DFT results

crystal  space group  method  result
Cs<sub>2</sub>KVCl<sub>6</sub>  Fm-3m, no. 225  MACE-MPA-0 (machine-learned potential)  isotropic shear modulus μ (Hill approximation) 7.50 GPa; Hill Young's modulus E<sub>H</sub> 19.12 GPa; single-crystal elastic constant C11 31.26 GPa; single-crystal elastic constant C12 5.65 GPa; single-crystal elastic constant C44 5.16 GPa; ν (Hill average) 0.275
Nb<sub>3</sub>Co<sub>3</sub>Ge<sub>2</sub>Si  P-62m, no. 189  PET-OMat-S (machine-learned potential)  isotropic shear modulus μ (Hill approximation) 86.21 GPa; Hill Young's modulus E<sub>H</sub> 224.4 GPa; ν (Hill average) 0.301; longitudinal wave velocity of the polycrystalline aggregate 6.071 km/s; polycrystalline transverse sound velocity 3.237 km/s; Debye temperature from elastic constants 445.6 K
Ta<sub>3</sub>Ni<sub>2</sub>  I4/mmm, no. 139  MACE-MPA-0 (machine-learned potential)  isotropic shear modulus μ (Hill approximation) 76.12 GPa; Hill Young's modulus E<sub>H</sub> 200.6 GPa; single-crystal elastic constant C11 256.6 GPa; single-crystal elastic constant C12 165.3 GPa; single-crystal elastic constant C13 134.6 GPa; single-crystal elastic constant C33 267.5 GPa
SrCd<sub>2</sub>As<sub>2</sub>  P-3m1, no. 164  r2SCAN  isotropic shear modulus μ (Hill approximation) 31.86 GPa; Hill Young's modulus E<sub>H</sub> 79.70 GPa; single-crystal elastic constant C11 105.9 GPa; single-crystal elastic constant C12 33.79 GPa; single-crystal elastic constant C13 28.90 GPa
Rb<sub>2</sub>PdH<sub>6</sub>  Fm-3m, no. 225  WC  isotropic shear modulus μ (Hill approximation) 7.35 GPa; Hill Young's modulus E<sub>H</sub> 18.75 GPa; single-crystal elastic constant C11 24.12 GPa; single-crystal elastic constant C12 8.85 GPa; single-crystal elastic constant C44 7.16 GPa
CdHg5SSe5  P3m1  SOGGA11  isotropic shear modulus μ (Hill approximation) 15.50 GPa; Hill Young's modulus E<sub>H</sub> 40.46 GPa; single-crystal elastic constant C11 57.92 GPa; single-crystal elastic constant C12 27.80 GPa; single-crystal elastic constant C13 18.84 GPa
trigonal Al6Cu2CoIr  #156  PET-OMat-S (machine-learned potential)  isotropic shear modulus μ (Hill approximation) 72.94 GPa; Hill Young's modulus E<sub>H</sub> 183.3 GPa; single-crystal elastic constant C11 214.7 GPa; single-crystal elastic constant C12 84.29 GPa; single-crystal elastic constant C13 65.59 GPa; single-crystal elastic constant C33 270.1 GPa
Co<sub>5</sub>AlSi<sub>4</sub>  P4/mmm, no. 123  PET-OMat-S (machine-learned potential)  isotropic shear modulus μ (Hill approximation) 49.57 GPa; Hill Young's modulus E<sub>H</sub> 136.8 GPa; single-crystal elastic constant C11 227.5 GPa; single-crystal elastic constant C12 165.8 GPa; single-crystal elastic constant C13 181.0 GPa; single-crystal elastic constant C33 204.0 GPa